When Mg-doped layered hexagonal ZnO (50% of cation sites, layers held flat) (in-plane lattice fixed to that of wurtzite (0001) at -1% biaxial strain, one Zn$_{24}$Mg$_{24}$O$_{48}$ special quasirandom structure) is calculated with HSE06 on r2SCAN+rVV10 geometries (remark: not checked against measurements), the ΔE$_{v}$ (E$_{v}$ minus that of the wurtzite film, anion-referenced) is 0.14 eV and the conduction band minimum relative to that of the wurtzite film, aligned at the anions is 0.59 eV.